Simulation summary

Na14Cd2O9 [P-3], electrons
functional: r2SCAN+SOC
Seebeck coefficient (1e+18 cm⁻³ doping, 300 K): -359 uV/K
Seebeck coefficient (1e+19 cm⁻³ doping, 300 K): -173 uV/K
Seebeck coefficient (1e+20 cm⁻³ doping, 300 K): -51 uV/K

cubic Co23B6 [Fm-3m]
functional: GGA-PBEsol
minority-spin electron-phonon coupling constant λ: 0.55
transport e-ph coupling strength of minority-spin electrons: 0.60

orthorhombic BaLaCuTe2Se [Cmcm], free carriers (electrons)
functional: HSE06+SOC
Seebeck coefficient (1e+18 cm⁻³ doping, 900 K): -545 uV/K
Seebeck coefficient (1e+19 cm⁻³ doping, 900 K): -350 uV/K
Seebeck coefficient (1e+20 cm⁻³ doping, 900 K): -167 uV/K

trigonal CaAlSiH [P3m1]
functional: HSE06+SOC
Seebeck coefficient S_a of the undoped material at 600 K: -359 uV/K
Seebeck coefficient S_a of the undoped material at 900 K: -270 uV/K
Seebeck coefficient along c at zero doping and T = 600 K: 338 uV/K
Seebeck coefficient along c at zero doping and T = 900 K: 179 uV/K

triclinic Sr3P4O13 [P-1], free carriers (electrons)
functional: HSE06+SOC
maximum power factor divided by relaxation time at room temperature: 2.9 ×10¹⁰ W/(m K² s)
maximum power factor divided by relaxation time at 600 K: 8.1 ×10¹⁰ W/(m K² s)
maximum power factor divided by relaxation time at 900 K: 15 ×10¹⁰ W/(m K² s)

monoclinic Ca2FeSbO6 [P2_1/c]
functional: r2SCAN+U
root-mean-square displacement of Ca along one axis at 298 K: 0.080 angstrom
root-mean-square displacement of Fe along one axis at 298 K: 0.063 angstrom
root-mean-square displacement of Sb along one axis at 298 K: 0.051 angstrom
root-mean-square displacement of O along one axis at 298 K: 0.079 angstrom

TlGaSe2 [I4/mcm]
functional: r2SCAN+rVV10
Ga–Se nearest-neighbor distance: 2.43 angstrom
shortest Tl–Tl distance: 3.21 angstrom

orthorhombic C12H6N2O4Pb [Pmn2_1]
functional: r2SCAN+rVV10 and r2SCAN
elastic modulus c11: 186 GPa
elastic modulus c12: 36.9 GPa
elastic modulus c13: 35.3 GPa
elastic modulus c22: 24.3 GPa
elastic modulus c23: 18.0 GPa
elastic modulus c33: 35.6 GPa

SrZrSiO5 [C2/c]
functional: r2SCAN meta-GGA
V/N: 13.5 Å³/atom

triclinic Ag2NiGeS4 [P1], T/K = 300
functional: r2SCAN meta-GGA
lattice thermal conductivity along the a axis: 0.63 W/mK
b-axis lattice thermal conductivity: 0.70 W/mK
κ_ph ∥ c: 0.68 W/mK

CdZnSeS [R3m]
functional: r2SCAN meta-GGA
vibrational frequency with the highest IR intensity: 218 cm⁻¹
IR intensity of the most intense mode: 359 km/mol
total integrated IR intensity: 945 km/mol
highest polar LO phonon frequency: 303 cm⁻¹

orthorhombic Ca5Al2Sb6 [Pbam]
functional: r2SCAN+rVV10
remark: without LO-TO splitting
highest optical phonon frequency at Γ: 314 cm⁻¹